Computed values

We ran GLLB-SC on SnO (Cmce, orthorhombic) (remark: doubtful) and found that its harmonic mean of the directional hole effective masses is 0.829 m₀.
We ran PET-OMAD-S (machine-learned potential) on Nb₅B₆ (Cmmm, orthorhombic) (-0.8% isotropic strain within the (100) plane) and found that its volume per atom is 10.5 Å³ per atom.
When Sn₄Ni₅Co₃ (P3m1, trigonal) is calculated with PBEsol, the volume per atom is 13.3 Å³ per atom.
We ran SevenNet-0 (machine-learned potential) on CoRuMoNb (F4̄3m, cubic) (uniaxially strained by +2.4% along [111]) and found that its volume per atom is 14.8 Å³ per atom.
We ran r²SCAN on CdSrGeSe₄ (Ama2, orthorhombic) and found that its crystal density is 4.918 g/cm^3, its average distance from each atom to its closest neighbor is 2.514 Å, its a is 10.95 Å, its b-axis lattice constant is 10.80 Å, its cell parameter along the c axis is 6.724 Å and its ⟨d⟩ from the Cd site to its 4 NNs is 2.696 Å.
When TiSeHBr (R3m, rhombohedral) is calculated with r2SCAN+D3(BJ), the harmonic mean of the directional hole effective masses is 0.952 m₀, the Hill-averaged shear modulus GH is 26.65 GPa, the Young's modulus (Voigt–Reuss–Hill average) is 66.93 GPa, the C11 is 163.1 GPa and the C12 is 49.04 GPa.
We ran MACE-MPA-0 (machine-learned potential) on CaO₂ (I4/mmm, tetragonal) and found that its ΔHf is -2.06 eV per atom. Measurements on it find a formation enthalpy of -157.5 kcal/mol.
When SrSb₄O₆Br₂ (I4/mmm, tetragonal) (-0.75% isotropic strain within the (001) plane) is calculated with r2SCAN+D3(BJ), the strain energy per atom is 1.243 meV per atom and the mean in-plane stress (negative in compression) is -1.504 GPa.